Simulation summary

non-crystalline Al2O3 carrying 7.2 fluorine atoms per nm² of surface, surface Al atom (bonded to 4 O, and to F of the adsorbate; 3.0 Å below the adsorbate-free surface's top heavy atom) beside reacted HF (split into F (on Al) and H (on O)), areal coverage of 0.90 per square nanometer by HSE06 ΔSCF on r2SCAN+rVV10 geometries (remark: its lab check passed, but had no case like this; one small patch, and a learned potential made the glass; the surface is metastable, as it has a lower form; other products may be lower) => XPS chemical shift of Al 2p3/2 from the substrate component 0.69 eV